{"formula": "Ga2Al2B3As7", "sg": "R3m", "xc": "r2SCAN meta-GGA", "average electron effective mass [m_0]": 0.20}
{"formula": "AuTlBr4", "sg": "C2/m", "xc": "HSE06 hybrid DFT", "average electron effective mass [m_0]": 0.58}
{"formula": "C6H5NO3", "sg": "P21/m", "xc": "rVV10", "average electron effective mass [m_0]": 2.44}
{"formula": "Ca2TeF2", "sg": "P-3m1", "case": "(11-20) plane strained biaxially by -1%", "xc": "HSE06 hybrid DFT", "average electron effective mass [m_0]": 0.53}
{"formula": "CaAlCl5", "sg": "C2/c", "case": "fixed CaTiCl5 cell", "xc": "r2SCAN meta-GGA", "average electron effective mass [m_0]": 0.56}
{"formula": "C3H6N10O3", "sg": "P1", "case": "under 8 GPa", "xc": "mBEEF", "remark": "doubtful", "average electron effective mass [m_0]": 4.63}
{"formula": "Sc2GeTe", "sg": "I-42d", "xc": "DFT (PBEsol)", "remark": "doubtful", "average electron effective mass [m_0]": 1.10}
{"formula": "RbTaCl6", "sg": "C2/m", "xc": "HSE06 hybrid DFT", "remark": "doubtful", "average electron effective mass [m_0]": 2.12}